crystal & symmetry & system & method & mean NN distance [Å] & mean distance d$_{avg}$ of the 4 nearest atoms from the Cd site [Å] \\
\hline
orthorhombic Cd3SSeTe & No. 44 & same cell size and shape as Hg3SSeTe & r²SCAN & 2.663 & 2.701 \\